Simulation summary

We ran DFT-LDA on Pt3W2ReHf6 (Cmmm) and found that its density of electronic states g(E) within roughly 0.4 eV on either side of the Fermi level is 0.619 states/eV per atom. We ran r2SCAN meta-GGA on a sheet of Nb2CSSe and found that its density of electronic states g(E) within roughly 0.4 eV on either side of the Fermi level is 0.264 states/eV per atom. When Cu3Pt5 (R-3m) is calculated with HSE06 hybrid DFT, the incompressibility is 222 GPa. We ran r2SCAN+SOC on PtZrGe (Pnma) and found that its formation enthalpy is -1.05 eV/atom. When the (100) surface plane of CdCsAs (P4/nmm) (11.5 Å thick film) is calculated with r2SCAN meta-GGA, the electron affinity χ is 2.36 eV. When MnScS2 (P4/mmm) is calculated with HSE06 hybrid DFT, the density of electronic states g(E) within roughly 0.4 eV on either side of the Fermi level is 0.258 states/eV per atom, the spin polarization near the Fermi level is -53.90 % and the highest spin magnetic moment among all atomic sites is 4.410 μB. We ran r2SCAN+D3(BJ) on a S substitutional on I (SI) in InTeI (C2/m) (1 in every 12 substituted) and found that its lattice parameter a is 15.85 Å, its lattice parameter b is 4.384 Å, its c is 7.573 Å, its avg. dopant–NN distance is 2.402 Å and its change in average atomic volume is -0.882 %. We ran DFT (PBEsol) on SnHfS2 (R-3m) and found that its computed energy band gap is 0.00 eV.